Calculated properties

| compound | symmetry | system | method | remark | result |
|---|---|---|---|---|---|
| Na2LiAlF6 | P21/c | (001) surface, ending in half a plane of Na over F, from the bulk band edges | r2SCAN | - | valence band maximum below the vacuum level 8.0 eV |
| (100)-oriented tetragonal BeS surface | P42/mnm | terminated by Be over S | r2SCAN | - | azimuthally averaged tensile surface stress 0.5 N/m |
| YMnAlO5 | Pbam | (010) surface, ending in half a plane of Y over half a plane of O, half a plane of O, half a plane of Y and Al | r²SCAN+U | - | occupied surface-state energy relative to the VBM 0.81 eV; bulk CBM minus lowest unoccupied surface-state energy 0.68 eV; azimuthally averaged tensile surface stress -0.1 N/m |
| (0001)-oriented rhombohedral O2SnV surface | R-3m | terminated by a half-occupied layer of Sn over O | r2SCAN | - | outward displacement of the outermost Sn atoms relative to the slab centre -0.16 Å |
| Sc2GeTe4 | C2/m | Ga on Ge's site | r²SCAN+rVV10 with HSE06 band edges | - | acceptor level (-/0) above Ev 0.18 eV; acceptor level (-/0) below Ec 0.62 eV |
| Hf3TaC4 | R-3m | (01-12) surface, ending in half a plane of C over half a plane of Hf, half a plane of C and HfTa | r2SCAN | - | surface energy γ 3.4 J/m^2 |
| monoclinic As2Co | - | As vacancy (VAs), site 4e at 0.16 0.13 0.83 | r²SCAN with HSE06 band edges | further charges may be stable | acceptor level (-/0) above Ev 0.01 eV; acceptor level (-/0) below Ec 0.27 eV |
| monoclinic GeO6Ta2 | Cc | Ta interstitial (Ta_i) | DD-RSH-CAM | further charges may be stable | transition level (3+/5+) above Ev 2.37 eV; transition level (3+/5+) below Ec 1.48 eV; triple donor level (2+/3+) above Ev 2.65 eV; triple donor level (2+/3+) below Ec 1.20 eV; double donor level (+/2+) above Ev 3.10 eV; double donor level (+/2+) below Ec 0.75 eV |
| zinc-blende SZn | - | vacancy-Ag pair (VZn–AgZn) | HSE06 | Ag_Zn–v_Zn(+1) can rearrange into a lower defect; the host may rearrange around Ag_Zn–v_Zn(+1); Ag_Zn–v_Zn can rearrange into a lower defect; another spin is within 0.1 eV | total magnetization for charge state q = +1 0 Bohr magnetons |
| wülfingite (H2O2Zn) | - | neutral Zn vacancy (VZn), Zn-rich | r2SCAN | - | ΔM_tot 0.0 Bohr magnetons |
| (001)-oriented triclinic Mo2RuS4 surface | P-1 | terminated by S over S and Ru | r2SCAN | - | azimuthally averaged tensile surface stress 0.2 N/m |
| TaIrTe4 | Pmn21 | dilute Sr solute | r²SCAN+rVV10 | it replaces Te | enthalpy of dissolution per solute atom at saturation 2.15 eV; volume change of the host lattice -1.6 Å³ per solute atom |